DFT results

Crystal; Symmetry; Method; Result
TaVRu2Sb2; Pm; DFT (r2SCAN); "mh* (12° from c) 0.75 mₑ; effective mass of holes at 12° to the bc-plane normal 0.77 mₑ; b-axis hole effective mass 0.80 mₑ"
C12H12CdO6; C2/c; r²SCAN+rVV10; "effective mass of holes at 8° to the ab-plane normal 3.0 mₑ; b-axis hole effective mass 8.3 mₑ; hole effective mass at 8° from the a axis 31 mₑ"
monoclinic NaPbCuS₂; P2/c; DFT (r2SCAN); "hole effective mass along a direction 4° from [10−1] 0.49 mₑ; hole effective mass along a direction 2° from [101] 0.70 mₑ; b-axis hole effective mass 0.95 mₑ"
monoclinic Sc₂BrCl₃; C2/m; r²SCAN+rVV10; "b-axis hole effective mass 2.1 mₑ; hole effective mass along [101] 5.0 mₑ"
trigonal TlAlGeO₄; P31c; DFT (r2SCAN); "ab-plane hole mass 5.3 mₑ; c-axis hole effective mass 1.2 mₑ"
LiAl(SeO4)2; C2/m; DFT (r2SCAN); "b-axis hole effective mass 1.2 mₑ; effective mass of holes at 19° to the ab-plane normal 3.1 mₑ; hole effective mass at 19° from the a axis 15 mₑ"
monoclinic SbNS₂F₆; C2/m; r²SCAN+rVV10; "b-axis hole effective mass 2.2 mₑ; effective mass of holes at 9° to the bc-plane normal 3.5 mₑ"
triclinic TlAc₂OsO₈; P-1; DFT (r2SCAN); "hole effective mass along a direction 4° from [1−10] 4.0 mₑ; hole effective mass along a direction 20° from [110] 9.7 mₑ; mh* (14° from c) 14 mₑ"